First-principles data

Ba2CrVS6 in P-3m1
functional: GGA-PBEsol
volume: 21.0 Å³/atom

FeCo3S8 in R-3
functional: GGA-PBE
unit-cell parameter a: 7.757 Å
c-axis length: 9.507 Å
density: 4.919 g/cm3
⟨d_NN⟩: 2.212 Å

Zn6GaBi in R-3m
functional: DFT-LDA
remark: doubtful: it includes the strain energy of another functional's geometry
formation enthalpy: 0.18 eV/atom

GaAlN2 in P3m1, P3m1 order with 25% unlike pairs
functional: GGA-PBE
volume: 11.2 Å³/atom